DFT results

According to r2SCAN+D3(BJ), hexagonal CsNaTe in P-6m2, No. 187 has a volume of 42.2 Å³/atom. At the r2SCAN+rVV10 level, monoclinic CP2Zn in C2/m, No. 12 shows a volume of 18.0 Å³/atom. According to PET-OMat-S (machine-learned potential), tetragonal Al5As3P2 in I-4m2, No. 119 has a bulk modulus of 73 GPa. According to B3PW91, tetragonal Ga2Se2Te in I41md, No. 109 (ε = +1% along [001], all other strain components zero) has a computed band gap of 2.90 eV.